Calculations on orthorhombic BaSm2O4 (001) (Pnma, orthorhombic) with r2SCAN+rVV10 (remark: 4f levels left out) yield an E_vac − E_CBM (semilocal DFT) of 1.45 eV and a semilocal ionization energy of 5.08 eV.